Simulation summary

HfCuLa2S5 (Cmc21) by DFT (r2SCAN) -> formation energy -1.95 eV per atom
Ru2Ca2B2C (C2/m) by DFT (r2SCAN) -> formation energy -0.33 eV per atom
VZrRbF7 (Cmcm) by r2SCAN+U -> formation energy -3.58 eV per atom
AuPt2Ir (R-3m) by DFT (r2SCAN) -> formation energy 0.08 eV per atom
ScAuGe (P-62m) by DFT (r2SCAN) -> formation energy -0.77 eV per atom
PuIn2CuO8 (P-1) by r2SCAN+U -> formation energy -1.76 eV per atom
Ti3Mn5Ca8O24 (P4/mmm) by r2SCAN+U -> formation energy -2.83 eV per atom
InCuNiSc (F-43m) by DFT (r2SCAN) -> formation energy -0.39 eV per atom
Co3Cu3Te2O12 (I213) by r2SCAN+U -> formation energy -1.13 eV per atom
ZnTmCsTe3 (Cmcm) by r2SCAN+rVV10 -> formation energy -1.29 eV per atom
In12CuLa4 (Im-3m) by DFT (r2SCAN) -> formation energy -0.54 eV per atom
Th4Si2AsSe (I4/mmm) by r2SCAN+rVV10 -> formation energy -1.26 eV per atom